Calculated properties

Compound & Symmetry & Functional & Remark & Result \\
\hline
CuHgInTe$_3$ & Cm & r²SCAN with spin–orbit coupling & The undoped crystal's own electrons and holes change the coefficient by 10 μV/K or more up to 10¹⁹ per cm³ at 300 K, up to 10¹⁹ at 600 K and up to 10²⁰ at 900 K, and the second set's often at heavier doping and lower temperature too. Those values, of which some even have their sign reversed, hang on the gap, and on giving electrons and holes the same relaxation time. r2SCAN usually makes a gap too narrow. HSE06 gives these bands a gap of 0.34 eV & intrinsic conductivity normalised by the scattering time τ along the axis of highest σ at room temperature 0.42 ×10¹⁸ per Ω m s; intrinsic conductivity normalised by the scattering time τ along the axis of highest σ at 600 K 1.2 ×10¹⁸ per Ω m s; intrinsic conductivity normalised by the scattering time τ along the axis of highest σ at 900 K 2.4 ×10¹⁸ per Ω m s; electrical conductivity divided by relaxation time (undoped, second-best conducting axis, 300 K) 0.42 ×10¹⁸ per Ω m s; electrical conductivity divided by relaxation time (undoped, second-best conducting axis, 600 K) 1.2 ×10¹⁸ per Ω m s; electrical conductivity divided by relaxation time (undoped, second-best conducting axis, 900 K) 2.3 ×10¹⁸ per Ω m s \\
ZnIn2TeSe3 & P1 & r²SCAN with spin–orbit coupling & - & ratio of electrical conductivity to relaxation time at 600 K without doping 3.1e-05 ×10¹⁸ per Ω m s; ratio of electrical conductivity to relaxation time at 900 K without doping 0.0028 ×10¹⁸ per Ω m s \\
Ag$_9$GaS$_6$ & P1 & r²SCAN with spin–orbit coupling & The undoped crystal's own electrons and holes change the coefficient by 10 μV/K or more up to 10¹⁹ per cm³ at 600 K and up to 10²⁰ at 900 K, and the second set's often at heavier doping and lower temperature too. Those values, of which some even have their sign reversed, hang on the gap, and on giving electrons and holes the same relaxation time. r2SCAN usually makes a gap too narrow. HSE06 gives these bands a gap of 0.89 eV & undoped electrical conductivity over relaxation time along the third principal axis at room temperature 0.0014 ×10¹⁸ per Ω m s; undoped electrical conductivity over relaxation time along the third principal axis at 600 K 0.14 ×10¹⁸ per Ω m s; undoped electrical conductivity over relaxation time along the third principal axis at 900 K 0.78 ×10¹⁸ per Ω m s \\
Cd$_3$O$_5$Si & P4/nmm & r²SCAN with spin–orbit coupling & - & a-axis electrical conductivity per relaxation time σ/τ of the undoped material at 900 K 0.00080 ×10¹⁸ per Ω m s; c-axis electrical conductivity per relaxation time σ/τ of the undoped material at 900 K 0.00081 ×10¹⁸ per Ω m s \\